Simulation summary

Crystal & Symmetry & Theory & Result \\
\hline
orthorhombic Sc$_2$Zn$_3$Al$_3$ & Pmmm, No. 47 & DFT-r2SCAN & interband contribution to ε$_2$ at 0.5 eV 40; interband contribution to ε$_2$ at 0.75 eV 29; interband contribution to ε$_2$ at 1 eV 28; interband contribution to ε$_2$ at 1.25 eV 25; interband contribution to ε$_2$ at 1.5 eV 22; interband contribution to ε$_2$ at 2 eV 21 \\
rhombohedral Sc$_4$RhZnGa$_2$ & R$\bar{3}$m, No. 166 & DFT-r2SCAN & interband contribution to ε$_2$ at 0.5 eV 59; interband contribution to ε$_2$ at 0.75 eV 34; interband contribution to ε$_2$ at 1 eV 24; interband contribution to ε$_2$ at 1.25 eV 20; interband contribution to ε$_2$ at 1.5 eV 16; interband contribution to ε$_2$ at 2 eV 15 \\
orthorhombic Mg$_3$AuZn & Imma, No. 74 & DFT-r2SCAN & interband contribution to ε$_2$ at 0.5 eV 110; interband contribution to ε$_2$ at 0.75 eV 59; interband contribution to ε$_2$ at 1 eV 45; interband contribution to ε$_2$ at 1.25 eV 34; interband contribution to ε$_2$ at 1.5 eV 26; interband contribution to ε$_2$ at 2 eV 20 \\
HfMnNi6 & P4/mmm & DFT-r2SCAN & interband contribution to ε$_2$ at 3 eV 21; interband contribution to ε$_2$ at 5 eV 8.9 \\